## an O vacancy with added N near the interface of SiO2 on the polar faces of 4H-SiC, 0.9 Å into the amorphous SiO2 from interface 1, the Si face, (0001), of 4H-SiC against SiO2
TASK results
remark: one site in one model; shallow levels aren't counted
stable charge with the Fermi level at the VBM of 4H-SiC: 0.00 e
stable charge with the Fermi level at the CBM of 4H-SiC: -1 e